## (0001) CoNi<sub>2</sub> surface [P-3m1], slab thickness = 6.0 Å
DFT (r2SCAN) results
average DOS within approximately ±0.2 eV of the Fermi level: 0.880 states/eV per atom
spin polarization P close to the Fermi level: -67.74 %
maximum local spin moment: 1.907 μ_B

## (010) CoCuGaAs surface [Pmn2<sub>1</sub>], slab thickness = 17.3 Å
DFT (r2SCAN) results
average DOS within approximately ±0.2 eV of the Fermi level: 0.468 states/eV per atom